First-principles data

TiSi(210) surface reaction SiCl2I2* → SiCl2I* + I* (Si-terminated slab, cell edges b < c < a); r2SCAN+rVV10//rev-vdW-DF2 (remark: the same calculation in rev-vdW-DF2 missed its lab check; the barrier may be too low, as DFT didn't follow the whole path; it probably has a faster way to split); energy of the transition state relative to the gas-phase reactant: -1.89 eV
reaction HBr* → Br* + H* on Si-terminated C54-TiSi2(111) precovered with 8.8 Br per nm², 1.36 nm² cell; optB88-vdW//rev-vdW-DF2 (remark: the same calculation in rev-vdW-DF2 missed its lab check on clean surfaces' barriers; the layer has a lower arrangement that the search missed; the surface itself rearranges; the layer rearranges into a higher form than its reference, and a lower one may exist; the search may have missed a lower arrangement of the layer; may include a further rebuilding of the surface; the layer is metastable); energy of the transition state relative to the gas-phase reactant: 0.65 eV
CH3CH2OH* → CH2CH2OH* + H* on Ir(111) precovered with 11.6 F/nm², 1.03 nm² cell; rev-vdW-DF2 (remark: this method missed its lab check on clean surfaces' barriers; any barrier to entering the layer is left out); energy of the transition state relative to the gas-phase reactant: -1.66 eV
SiCl3I* dissociation to SiCl2I* + Cl* on the CoSi(100) surface exposing both Co and Si; RPBE//rev-vdW-DF2 (remark: DFT didn't follow the whole path); energy of the transition state relative to the gas-phase reactant: 0.37 eV
N2H4* → 2 NH2* step on Mo(110) bearing an adlayer of 7.1 NH/nm², 1.12 nm² cell; optB88-vdW//rev-vdW-DF2 (remark: the same calculation in rev-vdW-DF2 missed its lab check on clean surfaces' barriers; the layer has a lower arrangement that the search missed; the search may have missed a lower arrangement of the layer; any barrier to entering the layer is left out); energy of the transition state relative to the gas-phase reactant: -0.81 eV
reaction Ru(cymene)(tmm)* → Ru(cymene)* + tmm* on Ru(0001) precovered with 10.1 H per nm², 1.59 nm² cell, cymene: p-cymene, tmm: trimethylenemethane; rev-vdW-DF2 (remark: this method missed its lab check on clean surfaces' barriers; the search may have missed a lower arrangement of the layer; the path may rise further; any barrier to entering the layer is left out; only an estimate, as no saddle converged); energy of the transition state relative to the gas-phase reactant: -1.17 eV
reaction Cu(hfac)(vtms)* → Cu(hfac)* + vtms* on Al-terminated θ-CuAl2(001) precovered with 5.5 CH3 per nm², 1.83 nm² cell, hfac: hexafluoroacetylacetonate, vtms: vinyltrimethylsilane, SiC5H12; RPBE//rev-vdW-DF2 (remark: the saddle has no imaginary mode on a rigid slab; the surface itself rearranges; the layer rearranges into a higher form than its reference, and a lower one may exist; further bonds break past the saddle); energy of the transition state relative to the gas-phase reactant: 2.12 eV
dissociation of adsorbed SiCl3I into SiCl2I* and Cl* on Si-terminated t-MoSi2(112) (tetragonal); RPBE//rev-vdW-DF2; energy of the transition state relative to the gas-phase reactant: 1.01 eV
SiCl3N(C(CH3)(NCH(CH3)2))(CH(CH3)2)* → SiCl2N(C(CH3)(NCH(CH3)2))(CH(CH3)2)* + Cl* on Si-terminated NiSi2(111); RPBE//rev-vdW-DF2 (remark: the saddle is mainly another motion than the bond's breaking); energy of the transition state relative to the gas-phase reactant: 2.44 eV
reaction SiO* → O* + Si* on Ru/Si-terminated CsCl-type RuSi(110); rev-vdW-DF2 (remark: this method missed its lab check); energy of the transition state relative to the gas-phase reactant: -1.15 eV
reaction Ru(dmbd)(CO)3* → Ru(CH3C(CH2)C(CH2)CH2)(CO)3* + H* on Al-terminated RuAl(100) precovered with 14.9 Al per nm², 1.61 nm² cell, dmbd: 2,3-dimethylbutadiene; r2SCAN+rVV10//rev-vdW-DF2 (remark: the same calculation in rev-vdW-DF2 missed its lab check on clean surfaces' barriers; the layer is metastable; DFT didn't follow the whole path); energy of the transition state relative to the gas-phase reactant: -1.02 eV; energy of the transition state less that on the clean surface, both relative to the gas: -0.55 eV
reaction HCl* → Cl* + H* on Si-terminated CoSi2(111) precovered with 2.0 Co(Cp) per nm², 1.49 nm² cell; rev-vdW-DF2 (remark: this method missed its lab check on clean surfaces' barriers; the barrier may be too low, as DFT didn't follow the whole path; any barrier to entering the layer is left out); energy of the transition state relative to the gas-phase reactant: -0.57 eV
reaction Ir(C2H4)2(Cp)* → Ir(cyclo[CCHCHCHCH])(C2H4)2* + H* on Al/Ir-terminated IrAl(110); RPBE//rev-vdW-DF2; energy of the transition state relative to the gas-phase reactant: 0.71 eV
reaction Sc(Me-amd)Cp2* → Sc(CH3NC(CH3)NCH2)Cp2* + H* on Al/Sc-terminated Al3Sc(111), Me-amd: N,N'-dimethylacetamidinate; RPBE//rev-vdW-DF2; energy of the transition state relative to the gas-phase reactant: 1.41 eV
the reaction RhCl(CO)2* → RhCl(CO)* + CO* on Rh(111) precovered with 7.9 CO per nm², 1.01 nm² cell; optB88-vdW//rev-vdW-DF2 (remark: the same calculation in rev-vdW-DF2 missed its lab check on clean surfaces' barriers; any barrier to entering the layer is left out); energy of the transition state relative to the gas-phase reactant: -1.95 eV
reaction Al(iPr-amd)Cl2* → Al(iPr-amd)Cl* + Cl* on Al/Co-terminated CoAl(110), iPr-amd: N,N'-diisopropylacetamidinate; RPBE//rev-vdW-DF2; energy of the transition state relative to the gas-phase reactant: 1.10 eV
*SiF2(CH3)2 → *SiF(CH3)2 + *F over W(110); RPBE//rev-vdW-DF2 (remark: DFT didn't follow the whole path); energy of the transition state relative to the gas-phase reactant: 0.81 eV
splitting of chemisorbed SiH3Br into adsorbed SiH2Br and a hydrogen adatom on Si-terminated TaSi2(10-12); RPBE//rev-vdW-DF2 (remark: it probably has a faster way to split); energy of the transition state relative to the gas-phase reactant: 1.00 eV
AlClI2* dissociation to AlI2* + Cl* on the RhAl(110) surface exposing both Al and Rh; r2SCAN+rVV10//rev-vdW-DF2 (remark: the same calculation in rev-vdW-DF2 missed its lab check; the saddle has no imaginary mode on a rigid slab); energy of the transition state relative to the gas-phase reactant: -2.72 eV
the reaction Si3H8* → SiH3SiH2* + SiH3* on Si-terminated tetragonal WSi2(112); RPBE//rev-vdW-DF2; energy of the transition state relative to the gas-phase reactant: 1.01 eV
*HCOOH → *HCOO + *H over Cu(111); RPBE//rev-vdW-DF2; energy of the transition state relative to the gas-phase reactant: 0.84 eV
reaction NbCp(CO)4* → NbCp(CO)3* + CO* on Si-terminated NbSi2(10-12); RPBE//rev-vdW-DF2; energy of the transition state relative to the gas-phase reactant: 0.92 eV
reaction SiH3N(CH3)2* → SiH2N(CH3)2* + H* on Ni-terminated δ-Ni2Si(100) (axes b < a < c) precovered with 1.3 iPr-amd per nm², 1.57 nm² cell, iPr-amd: N,N'-diisopropylacetamidinate; rev-vdW-DF2 (remark: this method missed its lab check on clean surfaces' barriers; the layer rearranges into a higher form than its reference, and a lower one may exist); energy of the transition state relative to the gas-phase reactant: -1.47 eV
SiHI3* -> SiHI2* + I* on IrSi(011) with Si termination, in the b < a < c setting; RPBE//rev-vdW-DF2 (remark: it probably has a faster way to split; a reactant or product has no intact minimum); energy of the transition state relative to the gas-phase reactant: 0.78 eV